Calculated properties

Task: estimate the r2SCAN meta-GGA result for the C$_{\mathrm{i}}$-C$_{\mathrm{i}}$ complex in elemental silicon-I (charge -1, C2h symmetry, local vibrational mode: the 2nd highest of 5, shared by the defect's C and C).
Answer: ¹²C→¹³C isotope shift of the harmonic frequency with both defect C atoms substituted -34.6 cm⁻¹ and harmonic frequency shift on substituting ³⁰Si for ²⁸Si at a neighboring site 1.78 Å from the defect C atom -2.7 cm⁻¹

Task: estimate the r2SCAN meta-GGA result for the O$_{\mathrm{i}}$-O$_{\mathrm{i}}$ complex in 4H-carborundum (4H polytype, charge 0, Cs symmetry, local vibrational mode: the 2nd highest of 4).
Answer: Δω$_{harm}$ (¹⁶O → ¹⁸O at both defect O atoms) -28.0 cm⁻¹ and harmonic wavenumber shift on replacing ¹²C with ¹³C at a neighboring site 1.39 Å from the defect O atom -17.4 cm⁻¹